Computed values

Within GGA-PBEsol, the face-centered cubic Li(110) surface (t$_{film}$ = 7.6 Å) is found to have a work function of 3.0 eV. In experiments on Li (Im-3m), the work function is 2.93 eV (polycrystal, field emission).